* I-42d CdGeAs2(100) on I-42d MgSiAs2(001), fit 3: DFT-HSE06 (remark: not checked against measurements) VBO (CdGeAs$_{2}$ relative to MgSiAs$_{2}$) 0.38 eV, CBO (CdGeAs$_{2}$ relative to MgSiAs$_{2}$) -0.92 eV
* SrTe(100) on top of AlAs(110): r2SCAN+rVV10 with HSE06 band edges VBO (SrTe relative to AlAs) 0.08 eV, CBO (SrTe relative to AlAs) 0.30 eV
* SrCu$_{2}$O$_{2}$(101) on top of ZnAl$_{2}$Se$_{4}$(100): r2SCAN+rVV10 with HSE06 band edges VBO (SrCu$_{2}$O$_{2}$ relative to ZnAl$_{2}$Se$_{4}$) 1.55 eV, CBO (SrCu$_{2}$O$_{2}$ relative to ZnAl$_{2}$Se$_{4}$) 1.41 eV
* CaGa$_{4}$O$_{7}$(20$\bar{1}$) on top of BaMg$_{2}$P$_{2}$(0001): r2SCAN+rVV10 with HSE06 band edges VBO (CaGa$_{4}$O$_{7}$ relative to BaMg$_{2}$P$_{2}$) -3.17 eV, CBO (CaGa$_{4}$O$_{7}$ relative to BaMg$_{2}$P$_{2}$) -0.44 eV